Calculated properties

compound & case & method & remark & result \\
\hline
InGaZnO$_{4}$ (amorphous) & O atom (bonded to 1 In and 3 Zn; 3.91 Å from the defect) at interstitial H (charge -1; as a hydroxyl; nearest metals Zn at 2.2 Å, Zn at 2.3 Å, Ga at 2.4 Å, In at 2.7 Å and In at 3.0 Å) & LAK on r2SCAN geometries & such values missed their lab check; a learned potential made the glass; it may ionize in a larger cell; metals trap two of the electrons, and in HSE06 such forms are almost never as stable as charge +1; includes a lasting rearrangement of the glass & ¹⁷O quadrupole coupling C_Q (eQV_zz/h) -3.51 MHz \\
amorphous In-Ga-Zn oxide (In:Ga:Zn = 4:1:1) & O atom (bonded to 3 In and 1 Zn at 2.02 to 2.32 Å), defect-free, quenched sample 2 & r2SCAN with semicore states & such values missed their lab check; a learned potential made the glass; the sign means little, as η is near 1 & ¹⁷O quadrupole coupling C_Q (eQV_zz/h) 3.03 MHz \\
a-InGaZnO (In:Ga:Zn = 3:1:1) & O atom (bonded to 2 In and 1 Zn; to 3 In and 1 Zn without the defect; 3.61 Å from the defect) at interstitial H (charge +1; as a hydroxyl; nearest metals In at 2.6 Å, In at 2.7 Å, Zn at 2.9 Å, In at 2.9 Å and In at 3.1 Å) & r²SCAN & such values missed their lab check; a learned potential made the glass & ¹⁷O quadrupole coupling C_Q (eQV_zz/h) 2.71 MHz; quadrupolar asymmetry 0.39 \\
amorphous ternary oxide containing indium and gallium in a mole ratio of 3 to 1 & O atom (bonded to 3 In at 2.13 to 2.24 Å), no defects, quench #2 & r²SCAN & such values missed their lab check; a learned potential made the glass & ¹⁷O quadrupole coupling C_Q (eQV_zz/h) 3.65 MHz; quadrupolar asymmetry 0.76 \\
a-InGaZnO (In:Ga:Zn = 2:1:1) & O atom (bonded to 2 In and 2 Zn; 3.09 Å from the defect) at an O vacancy holding one H (charge -1; as H on metal; the missing O was bonded to 2 In and 1 Ga; nearest metals In at 1.9 Å, Ga at 2.1 Å, In at 2.3 Å, Zn at 2.7 Å and Zn at 3.2 Å) & r²SCAN & such values missed their lab check; a learned potential made the glass; it may ionize in a larger cell; metals trap two of the electrons, and in HSE06 such forms are almost never as stable as charge +1 & ¹⁷O quadrupole coupling C_Q (eQV_zz/h) -1.32 MHz; quadrupolar asymmetry 0.88 \\
a-InGaZnO (In:Ga:Zn = 4:2:3) & O atom (bonded to 1 In and 2 Zn; 3.61 Å from the defect) at interstitial H (charge +1; as a hydroxyl; nearest metals Ga at 2.4 Å, Zn at 2.5 Å, In at 2.5 Å, Zn at 2.7 Å and In at 2.7 Å) & HSE06 on r2SCAN geometries & such values missed their lab check; a learned potential made the glass & ¹⁷O quadrupole coupling C_Q (eQV_zz/h) 4.45 MHz \\
Ga$_{2}$O$_{3}$ (amorphous) & O atom (bonded to 3 Ga; 3.99 Å from the defect) at interstitial H (charge -1; as a hydroxyl; nearest metals Ga at 2.6 Å, Ga at 2.6 Å, Ga at 2.8 Å, Ga at 2.9 Å and Ga at 3.1 Å) & HSE06 on r2SCAN geometries & such values missed their lab check; a learned potential made the glass; metals trap two of the electrons, and in HSE06 such forms are almost never as stable as charge +1; includes a lasting rearrangement of the glass & ¹⁷O quadrupole coupling C_Q (eQV_zz/h) 4.96 MHz \\
a-InGaZnO (In:Ga:Zn = 1:3:2) & O atom (bonded to 1 In, 2 Ga and 1 Zn at 1.91 to 2.20 Å), no defects, quench #5 & HSE06 on r2SCAN geometries & such values missed their lab check; a learned potential made the glass & ¹⁷O quadrupole coupling C_Q (eQV_zz/h) 2.54 MHz \\
In$_{2}$O$_{3}$ (amorphous) & O atom (neighbours In at 2.16 Å (which has 5 O), In at 2.16 Å (5 O), In at 2.23 Å (5 O), In at 2.28 Å (5 O); 2.29 Å from the defect) at an O vacancy (charge +2; the missing O was bonded to 4 In; nearest metals In at 2.2 Å, In at 2.4 Å, In at 2.4 Å, In at 2.7 Å and In at 4.0 Å) & r²SCAN & such values missed their lab check; a learned potential made the glass & ¹⁷O quadrupole coupling C_Q (eQV_zz/h) 1.46 MHz; quadrupolar asymmetry 0.38 \\
amorphous In-Ga oxide (In:Ga = 1:1) & O atom (bonded to 3 Ga; 3.09 Å from the defect) at an O vacancy (charge 0; the missing O was bonded to 2 In and 1 Ga; nearest metals Ga at 1.7 Å, In at 1.9 Å, In at 2.0 Å, Ga at 3.7 Å and In at 3.7 Å) & HSE06 on r2SCAN geometries & such values missed their lab check; a learned potential made the glass; the structure isn't a minimum in HSE06 & ¹⁷O quadrupole coupling C_Q (eQV_zz/h) 6.56 MHz \\
amorphous In-Ga-Zn oxide (In:Ga:Zn = 3:1:2) & O atom (bonded to 2 In and 2 Zn; 2.58 Å from the defect) at an O vacancy holding one H (charge -1; as H on metal; the missing O was bonded to 3 In and 1 Zn; nearest metals In at 1.7 Å, In at 2.1 Å, In at 2.5 Å, In at 2.7 Å and Zn at 3.7 Å) & LAK on r2SCAN geometries & such values missed their lab check; a learned potential made the glass; it may ionize in a larger cell; metals trap two of the electrons, and in HSE06 such forms are almost never as stable as charge +1 & ¹⁷O quadrupole coupling C_Q (eQV_zz/h) -0.87 MHz \\
a-InGaZnO (In:Ga:Zn = 5:1:3) & O atom (bonded to 1 In, 1 Ga and 2 Zn; 3.17 Å from the defect) at interstitial H (charge +1; as a hydroxyl; nearest metals Zn at 2.2 Å, Ga at 2.5 Å, In at 2.7 Å, In at 2.7 Å and In at 2.7 Å) & LAK on r2SCAN geometries & such values missed their lab check; a learned potential made the glass; the structure isn't a minimum in HSE06 & ¹⁷O quadrupole coupling C_Q (eQV_zz/h) 2.98 MHz \\
a-InGaZnO (In:Ga:Zn = 2:1:3) & O atom (bonded to 3 In and 1 Ga; 3.62 Å from the defect) at interstitial H (charge +1; as a hydroxyl; nearest metals Ga at 2.4 Å, In at 2.6 Å, In at 2.7 Å, In at 2.8 Å and In at 3.1 Å) & LAK on r2SCAN geometries & such values missed their lab check; a learned potential made the glass & ¹⁷O quadrupole coupling C_Q (eQV_zz/h) -2.78 MHz \\
amorphous ternary oxide containing indium and gallium in a mole ratio of 2 to 1 & O atom (bonded to 2 In and 1 Ga at 1.83 to 2.11 Å), no defects, quench #1 & r²SCAN & such values missed their lab check; a learned potential made the glass & ¹⁷O quadrupole coupling C_Q (eQV_zz/h) 5.37 MHz; quadrupolar asymmetry 0.63 \\
amorphous In-Ga-Zn oxide (In:Ga:Zn = 2:2:1) & O atom (bonded to 2 In and 1 Ga; 3.20 Å from the defect) at interstitial H (charge -1; as H on metal; nearest metals Ga at 1.6 Å, In at 2.5 Å, Zn at 3.3 Å, Zn at 3.3 Å and In at 3.3 Å) & HSE06 on r2SCAN geometries & such values missed their lab check; a learned potential made the glass; usually not the lowest form at this charge & ¹⁷O quadrupole coupling C_Q (eQV_zz/h) 6.33 MHz \\
a-InGaZnO (In:Ga:Zn = 2:1:2) & O atom (bonded to 3 In and 1 Zn; 3.04 Å from the defect) at an O vacancy (charge 0; the missing O was bonded to 3 In and 1 Ga; nearest metals Ga at 1.8 Å, In at 2.0 Å, In at 2.4 Å, In at 2.5 Å and Ga at 3.5 Å) & r²SCAN & such values missed their lab check; a learned potential made the glass & ¹⁷O quadrupole coupling C_Q (eQV_zz/h) 3.13 MHz; quadrupolar asymmetry 0.28 \\